r2SCAN+rVV10 with HSE06 band edges predicts that hexagonal MoSe2(0001) with an orthorhombic Bi2MoO6(100) overlayer has a valence band offset (film relative to the substrate) of -1.65 eV and a conduction band offset (film relative to the substrate) of -0.00981 eV.
r2SCAN+rVV10 with HSE06 band edges predicts that monoclinic TaON(100) with a cubic Ar(100) overlayer has a valence band offset (film relative to the substrate) of -3.47 eV and a conduction band offset (film relative to the substrate) of 3.87 eV.
r2SCAN+rVV10 with HSE06 band edges predicts that Fm-3m NaH(100) on Pm-3m Ca3BiN(100) has a valence band offset (film relative to the substrate) of -3.16 eV and a conduction band offset (film relative to the substrate) of 1.02 eV.
r2SCAN+rVV10 with HSE06 band edges predicts that orthorhombic CsS(101) with a TiO2(101) [I4_1/amd] overlayer has a valence band offset (film relative to the substrate) of -1.62 eV and a conduction band offset (film relative to the substrate) of -0.726 eV.
r2SCAN+rVV10 with HSE06 band edges gives P-3m1 CaI2(0001) on I4/mmm Ca4As2O(101) a valence band offset (film relative to the substrate) of -2.73 eV and a conduction band offset (film relative to the substrate) of -0.312 eV.
r2SCAN+rVV10 with HSE06 band edges predicts that scheelite-type CaWO4(001) with a monoclinic BiVO4(010) overlayer has a valence band offset (film relative to the substrate) of 0.965 eV and a conduction band offset (film relative to the substrate) of -1.48 eV.
r2SCAN+rVV10 with HSE06 band edges predicts that orthorhombic Ca2SnO4(101) with a cubic CdF2(110) overlayer, lattice match 2 has a valence band offset (film relative to the substrate) of -2.50 eV and a conduction band offset (film relative to the substrate) of -1.75 eV.
r2SCAN+rVV10 with HSE06 band edges gives P-3m1 MgBr2(0001) on P21/m ZrSe3(001) a valence band offset (film relative to the substrate) of -2.15 eV and a conduction band offset (film relative to the substrate) of 2.36 eV.
r2SCAN+rVV10 with HSE06 band edges predicts that P63mc BeO(10-10) on P213 FeSi(100) has a valence band offset (film relative to the substrate) of -3.73 eV and a conduction band offset (film relative to the substrate) of 4.41 eV.
r2SCAN+rVV10 with HSE06 band edges predicts that cubic GaAs(111)B with a trigonal MgBr2(0001) overlayer has a valence band offset (film relative to the substrate) of -3.94 eV and a conduction band offset (film relative to the substrate) of 0.217 eV.
r2SCAN+rVV10 with HSE06 band edges gives orthorhombic SiSe2(010) with a hexagonal GaS(0001) overlayer a valence band offset (film relative to the substrate) of 0.264 eV and a conduction band offset (film relative to the substrate) of -0.115 eV.
r2SCAN+rVV10 with HSE06 band edges gives tetragonal SrHCl(001) with a cubic LiCl(100) overlayer a valence band offset (film relative to the substrate) of -1.02 eV and a conduction band offset (film relative to the substrate) of 1.84 eV.
r2SCAN+rVV10 with HSE06 band edges gives P-3m1 MgI2(0001) on P21 Te2O5(001) a valence band offset (film relative to the substrate) of 1.49 eV and a conduction band offset (film relative to the substrate) of 2.29 eV.
r2SCAN+rVV10 with HSE06 band edges predicts that cubic MnS(100) with a cubic MnSe(100) overlayer has a valence band offset (film relative to the substrate) of 0.709 eV and a conduction band offset (film relative to the substrate) of 0.0864 eV.
r2SCAN+rVV10 with HSE06 band edges predicts that R-3c LaAlO3(10-14) on Immm Na2PtO2(001) has a valence band offset (film relative to the substrate) of -2.07 eV and a conduction band offset (film relative to the substrate) of -0.0160 eV.
r2SCAN+rVV10 with HSE06 band edges predicts that tetragonal CuGaS2(110) with a cubic CsBr(110) overlayer has a valence band offset (film relative to the substrate) of -2.22 eV and a conduction band offset (film relative to the substrate) of 1.16 eV.